TaNbV4 [F-43m], on the lattice of TaNbCr4 by GGA-PBEsol -> mean nearest-neighbor separation 2.565 Å, average V-site bond length (6 nearest neighbors) 2.425 Å